* gaseous (tert-butyl)phosphine (PH2(tBu)), P atom (bonded to 2 H and C), molecule in vacuo: HSE06 ΔSCF on r2SCAN+rVV10 geometries P 2p3/2 core-electron binding energy (CEBE) relative to vacuum after calibration to a single measured line 136.02 eV, ΔBE(P 2p3/2) vs. gas-phase PH₃ (reference P bonded to 3 H) -1.02 eV
* gaseous triethoxyphosphine (P(OEt)3), P atom (bonded to 3 O), molecule in vacuo: HSE06 ΔSCF on r2SCAN+rVV10 geometries P 2p3/2 core-electron binding energy (CEBE) relative to vacuum after calibration to a single measured line 138.07 eV, ΔBE(P 2p3/2) vs. gas-phase PH₃ (reference P bonded to 3 H) 1.03 eV
* bare α-Al₂O₃ (0001) substrate, P atom (bonded to 3 O of the surface) of reacted PCl3 (split into P (on O) and 3 × Cl (on Al)), surface concentration Γ = 0.73 nm⁻²: r2SCAN ΔSCF on r2SCAN+rVV10 geometries (remark: its lab check passed, but had no case like this; other products may be lower) P 2p3/2 core-electron binding energy (CEBE) from the adsorbate-free substrate's vacuum level on a scale anchored to one measured line 138.27 eV
* clean CoSi₂(111) surface with Si–Co–Si trilayer termination, P atom (bonded to 3 H, and to Co of the surface) of intact adsorbed PH3, surface concentration Γ = 0.91 nm⁻²: PBEsol ΔSCF on r2SCAN+rVV10 geometries (remark: its lab check passed, but had no case like this) EB(P 2p3/2) (EF = 0, calibrated to one experimental line) 130.72 eV
* bare NiSi (010) substrate (Pnma axes, b < a, c), P atom (in PH2; bonded to 2 H, and to 2 Si of the surface) of reacted PH3 (split into PH2 (on Si) and H (on Si)), surface concentration Γ = 0.89 nm⁻²: RPBE ΔSCF on r2SCAN+rVV10 geometries (remark: its lab check passed, but had no case like this; the thin slab distorts; the surface is metastable, as it has a lower form; other products may be lower) EB(P 2p3/2) (EF = 0, calibrated to one experimental line) 130.28 eV
* gaseous tris(dimethylamino)phosphine (P(NMe2)3), P atom (bonded to 3 N), molecule in vacuo: PBEsol ΔSCF on r2SCAN+rVV10 geometries P 2p3/2 core-electron binding energy (CEBE) relative to vacuum after calibration to a single measured line 136.33 eV, ΔBE(P 2p3/2) vs. gas-phase PH₃ (reference P bonded to 3 H) -0.71 eV
* bare Rh(111) surface, P atom (bonded to 3 H, and to Rh of the surface) of intact adsorbed PH3, surface concentration Γ = 1.01 nm⁻²: r2SCAN ΔSCF on r2SCAN+rVV10 geometries (remark: its lab check passed, but had no case like this; at best metastable, as a reacted form is lower) EB(P 2p3/2) (EF = 0, calibrated to one experimental line) 130.72 eV
* α-cristobalite SiO₂(101) with 4.9 Q³ silanols/nm², P atom (bonded to 5 F, and to O of the surface) of intact adsorbed PF5, surface concentration Γ = 0.61 nm⁻²: PBEsol ΔSCF on r2SCAN+rVV10 geometries (remark: its lab check passed, but had no case like this; at best metastable, as a reacted form is lower) P 2p3/2 core-electron binding energy (CEBE) from the adsorbate-free substrate's vacuum level on a scale anchored to one measured line 142.10 eV
* gaseous trimethoxyphosphine (P(OMe)3), P atom (bonded to 3 O), molecule in vacuo: r2SCAN ΔSCF on r2SCAN+rVV10 geometries P 2p3/2 core-electron binding energy (CEBE) relative to vacuum after calibration to a single measured line 138.21 eV, ΔBE(P 2p3/2) vs. gas-phase PH₃ (reference P bonded to 3 H) 1.17 eV, initial-state contribution to the P 2p3/2 core-level shift relative to P bonded to 3 H in gas-phase PH₃ 1.56 eV, final-state component ΔE_final of the P 2p3/2 shift from P bonded to 3 H in PH₃ gas -0.39 eV
* bare Mo(110), P atom (bonded to 4 Mo of the surface) of reacted PCl3 (split into P (on Mo) and 3 × Cl (on Mo)), coverage 0.89 per nm²: r2SCAN ΔSCF on r2SCAN+rVV10 geometries (remark: its lab check passed, but had no case like this; other products may be lower) EB(P 2p3/2) (EF = 0, calibrated to one experimental line) 127.94 eV
* clean Si(100)-p(2×2) with buckled dimers, P atom (bonded to 3 Cl, and to Si of the surface) of intact adsorbed PCl3, surface concentration Γ = 0.85 nm⁻²: HSE06 ΔSCF on r2SCAN+rVV10 geometries (remark: its lab check passed, but had no case like this; at best metastable, as a reacted form is lower; less sure, as electrons probably drifted into a level that the hole pulls down) P 2p3/2 core-electron binding energy (CEBE) from the adsorbate-free substrate's vacuum level on a scale anchored to one measured line 138.43 eV
* bare InP(110): r2SCAN ΔSCF on r2SCAN+rVV10 geometries P 2p3/2 core-level binding energy of an interior atom about 4 Å below the surface (relative to vacuum, calibrated against one experimental peak) 133.32 eV